Computed values

crystal & symmetry & method & states at the Fermi level [per eV per atom] \\
\hline
orthorhombic Sr$_2$IrZn$_3$ & Fmmm, No. 69 & r2SCAN meta-GGA & 0.60 \\